First-principles data

According to TASK, Ge on Si's site with added H near the interface of nitrided SiO2 on the polar faces of 4H-SiC (interface 1, nitrided SiO2 against the Si face ((0001)) of 4H-SiC, 3.2 Å into the 4H-SiC) (remark: one site in one model; the same calculation in HSE06 missed its lab check) has a position of the +1/-1 charge transition level relative to the valence-band maximum of 4H-SiC of 1.77 eV.